Computed values

compound & system & method & remark & Co 2p3/2 binding energy (referenced to the Fermi level, calibrated to one measured line) [eV] \\
\hline
bare (0001)-oriented cobalt surface & surface Co atom (bonded to 9 Co, and to Ga of the adsorbate; level with the adsorbate-free surface's top heavy atom; one of 3 alike) beside reacted GaCl3 (split into ClGa (on Co) and 2 × Cl (on Co)), adsorbate coverage of 1.19 per nm² & r2SCAN ΔSCF on r2SCAN+rVV10 geometries & its lab check passed, but had no case like this; its calibration, in a metal, may not carry over; other products may be lower; about the mean of a spin-split line & 778.34 \\